{"formula": "orthorhombic As2Fe2LiZn", "sg": "Pmma, No. 51", "case": "(110) slab, 7.7 Å thick layer", "xc": "DFT-PBE", "remark": "doubtful", "WF [eV]": 4.51}